According to RPBE//r2SCAN+rVV10, the reaction Co* + 2 Cl* + CH4(g) → CoCl(CH3)(g) + HCl(g) at the added Co atom (originally bonded to 4 Cl) on (10-14) surface of CoCl2 with one extra CoCl2 unit (A = 1.49 nm² per surface cell) (remark: r2SCAN+rVV10 missed its lab check on which materials etch; its electronic state is in doubt) has an energy change of the overall reaction per etched atom of 2.20 eV.
According to RPBE//r2SCAN+rVV10, the reaction Zr* + 4 F* + 2 NH3(g) → ZrF4(NH3)2(g) at the added Zr atom (originally bonded to 6 F) on β-ZrF4(100) decorated with a single ZrF4 unit (A = 1.54 nm² per surface cell) (remark: not checked against measurements) has an energy change of the overall reaction per etched atom of -1.35 eV.